- junction between GaSb and AlxGa1−xSb (x = 0.75), strained to GaSb (001): HSE06 + spin-orbit coupling barrier height for electrons going from GaSb to Al0.75Ga0.25Sb 0.428 eV, barrier height for holes going from GaSb to Al0.75Ga0.25Sb 0.333 eV, computed Eg(GaSb) 0.589 eV, computed Eg(Al0.75Ga0.25Sb) 1.35 eV
- junction between InxGa1−xN (x = 0.1875) and GaN, strained to Al0.1875Ga0.8125N (0001): HSE06 + spin-orbit coupling barrier height for electrons going from In0.1875Ga0.8125N to GaN 0.558 eV, computed Eg(In0.1875Ga0.8125N) 2.39 eV, computed Eg(GaN) 3.25 eV
- junction between In0.1875Ga0.8125As0.5625P0.4375 and In0.125Al0.875As0.25P0.75, strained to GaAs (001): HSE06 + spin-orbit coupling barrier height for electrons going from In0.1875Ga0.8125As0.5625P0.4375 to In0.125Al0.875As0.25P0.75 -0.155 eV, barrier height for holes going from In0.1875Ga0.8125As0.5625P0.4375 to In0.125Al0.875As0.25P0.75 0.573 eV, computed Eg(In0.1875Ga0.8125As0.5625P0.4375) 1.52 eV, computed Eg(In0.125Al0.875As0.25P0.75) 1.94 eV
- AgTaO3/NaSbO3 on LaAl0.75Ga0.25O3(001): a dielectric-dependent hybrid + spin-orbit coupling (remark: this method failed a lab check: barrier for electrons) barrier height for electrons going from AgTaO3 to NaSbO3 -0.858 eV
- junction between InxGa1−xAs (x = 0.875) and In0.1875Al0.8125As0.4375Sb0.5625, strained to In0.625Al0.375As (001): HSE06 + spin-orbit coupling barrier height for electrons going from In0.875Ga0.125As to In0.1875Al0.8125As0.4375Sb0.5625 1.17 eV, barrier height for holes going from In0.875Ga0.125As to In0.1875Al0.8125As0.4375Sb0.5625 -0.0740 eV, computed Eg(In0.875Ga0.125As) 0.362 eV, computed Eg(In0.1875Al0.8125As0.4375Sb0.5625) 1.46 eV
- junction between CdSe1−xTex (x = 0.6875) and In0.75Al0.25As0.375Sb0.625, strained to CdSe0.6875Te0.3125 (110): HSE06 + spin-orbit coupling (remark: this method failed a lab check: barrier for electrons) barrier height for electrons going from CdSe0.3125Te0.6875 to In0.75Al0.25As0.375Sb0.625 -0.102 eV
- junction between In0.3125Ga0.6875As0.25Sb0.75 and AlAs1−xSbx (x = 0.6875), strained to GaSb (001): HSE06 + spin-orbit coupling barrier height for electrons going from In0.3125Ga0.6875As0.25Sb0.75 to AlAs0.3125Sb0.6875 0.618 eV, barrier height for holes going from In0.3125Ga0.6875As0.25Sb0.75 to AlAs0.3125Sb0.6875 0.437 eV, computed Eg(In0.3125Ga0.6875As0.25Sb0.75) 0.313 eV, computed Eg(AlAs0.3125Sb0.6875) 1.37 eV
- SrGeO3/AgTaO3 on SrTiO3(001): a dielectric-dependent hybrid + spin-orbit coupling (remark: this method failed a lab check: barrier for electrons) barrier height for electrons going from SrGeO3 to AgTaO3 1.49 eV